Calculated properties

Calculations on Ti3Nb2Mo(211) surface (P21/m) with r2SCAN yield a surface energy of 2.19 J/m². With r2SCAN, we obtain for LiTl2InF6(111) surface (Fm-3m) a surface energy of 0.30 J/m².